Within GGA-PBEsol, Ce2CN2O2 (space group P-3m1) (at the lattice parameters of Yb2CN2O2) is found to have a magnetization M of 0.28 Bohr magnetons per atom. ErAlSi2 (space group P-3m1) was studied in LDA (VWN), where its magnetization M equals 0.59 Bohr magnetons per atom. Within GGA-PBEsol, paramontroseite VO2 (space group Pnma) (-0.8% biaxial strain parallel to (010)) is found to have a magnetization M of 0.33 Bohr magnetons per atom. Within GGA-PBEsol, LaFeIrSn2 (space group I-4m2) (remark: not the ground state) is found to have a magnetization M of 0.38 Bohr magnetons per atom. Within GGA-PBEsol, CsCrSb2S7 (space group C2) is found to have a magnetization M of 0.27 Bohr magnetons per atom. Within LDA, LaCoAs (space group I41md) (at the lattice parameters of LaPtAs) is found to have a magnetization M of 0.17 Bohr magnetons per atom. Within GGA-PBEsol, CoRuCu10 (space group Cm) (Cm ordering) is found to have a magnetization M of 0.14 Bohr magnetons per atom. Ba2MnMoO6 (space group Fm-3m) was studied in LDA+U (remark: doubtful: the result may owe much to the strain of another method's geometry), where its magnetization M equals 0.47 Bohr magnetons per atom. LaMnO3 (space group C2/m) was studied in r²SCAN (remark: not the ground state), where its magnetization M equals 0.00 Bohr magnetons per atom. MnAu6Li (space group C2/m) (on the lattice of MnAu6Zn) was studied in WC, where its magnetization M equals 0.55 Bohr magnetons per atom. Nb3WFe2 (space group P4/mmm) (spins antiparallel between neighbouring (100) planes) was studied in LDA, where its magnetization M equals 0.00 Bohr magnetons per atom. Within r²SCAN, CrCoPt6 (space group P4mm) (+1% biaxial strain parallel to (001)) is found to have a magnetization M of 0.00 Bohr magnetons per atom. CrZrN2 (space group C2/m) (parallel (FM) spin order) was studied in HSE06, where its magnetization M equals 0.55 Bohr magnetons per atom. FeCo4Si (space group C2/m) (at the lattice parameters of FeCo4Ga) was studied in GGA-PBEsol, where its magnetization M equals 1.31 Bohr magnetons per atom. Ti2V3N5 (space group P-6m2) was studied in LDA, where its magnetization M equals 0.00 Bohr magnetons per atom. LaCoGe (space group P4/nmm) (spins antiparallel between neighbouring (110) planes) was studied in GGA-PBEsol, where its magnetization M equals 0.00 Bohr magnetons per atom. Heusler Co2FeIn was studied in LDA, where its magnetization M equals 1.25 Bohr magnetons per atom. CrSn2 (space group P6222) was studied in HSE06, where its magnetization M equals 1.37 Bohr magnetons per atom. C26H12Br4FeO2S12 (space group C2/c) (+2% biaxial strain in the (001) plane, other dimensions held) was studied in r2SCAN+D3(BJ), where its magnetization M equals 0.09 Bohr magnetons per atom. La2CrAlO6 (space group P4/mmm) was studied in LDA (remark: not the ground state), where its magnetization M equals 0.30 Bohr magnetons per atom. Within r²SCAN, FeTl5Cd (space group Ama2) is found to have a magnetization M of 0.40 Bohr magnetons per atom. HfNi7 (space group P-6m2) was studied in LDA, where its magnetization M equals 0.15 Bohr magnetons per atom. Within LDA, BaFeRhO6 (space group P312) (pressurized to 3 GPa) is found to have a magnetization M of 0.13 Bohr magnetons per atom. Within LDA, CoAg5 (space group Cmmm) (remark: not the ground state) is found to have a magnetization M of 0.26 Bohr magnetons per atom.